Computed values

crystal & symmetry & observed & theory & calculated band gap [eV] \\
\hline
4H-CdTe & P63mc & CdTe (F-43m): band gap 1.45 eV (298 K) & DD-r2SCANH with spin-orbit coupling & 1.56 \\